ωB97M-V//ωB97X-D3(BJ) predicts that the gas-phase dissociative electron attachment e⁻ + InMe(NMe2)2 → InMe(NMe2) + NMe2⁻ (remark: not checked against measurements) has a thermochemical threshold energy at 0 K of 2.03 eV.

ωB97M-V//ωB97X-D3(BJ) predicts that the EI fragmentation MgO + e⁻ → O⁺ + Mg + 2e⁻ in the gas phase (remark: not checked against measurements; spin-contaminated) has a thermochemical threshold energy at 0 K of 15.88 eV.

r2SCAN-D4//ωB97X-D3(BJ) predicts that the gas-phase dissociative ionization e⁻ + (CF3)2CO → CF3CO⁺ + CF3 + 2 e⁻ (parent molecule: hexafluoroacetone) has a thermochemical threshold energy at 0 K of 11.95 eV.

ωB97M-V//ωB97X-D3(BJ) gives the gas-phase dissociative electron attachment e⁻ + TeBr(NH2) → TeBr⁻ + NH2 (remark: not checked against measurements) a thermochemical threshold energy at 0 K of -0.05 eV.

B2GP-PLYP-D3(BJ)//ωB97X-D3(BJ) predicts that the gas-phase dissociative ionization e⁻ + Hf(NEtMe) → Hf + NEtMe⁺ (rearranged) + 2 e⁻ (remark: not checked against measurements; an atom's spin-orbit lowering may be too small) has a thermochemical threshold energy at 0 K of 9.17 eV.

B2GP-PLYP-D3(BJ)//ωB97X-D3(BJ) predicts that dissociative electron attachment to gas-phase TiHCl yielding Cl⁻ and TiH (remark: not checked against measurements) has a thermochemical threshold energy at 0 K of 1.41 eV.

r2SCAN-D4//ωB97X-D3(BJ) predicts that the gas-phase dissociative electron attachment e⁻ + SnH3(NMe2) → SnH2(NMe2) + H⁻ (remark: not checked against measurements) has a thermochemical threshold energy at 0 K of 2.11 eV.

r2SCAN-D4//ωB97X-D3(BJ) gives the reaction GeCl(NH$_2$)(g) + e⁻ → GeCl⁺(g) + NH$_2$(g) + 2e⁻ (remark: not checked against measurements) a thermochemical threshold energy at 0 K of 11.12 eV.